ordered MgIn1.75Ga0.25 in P-1 | r2SCAN | 400–700 nm absorption cross section per volume of a sphere in water in the small-particle limit 3.9 μm²/μm³ | 700–1350 nm absorption cross section per volume of a sphere in water in the small-particle limit 1.2 μm²/μm³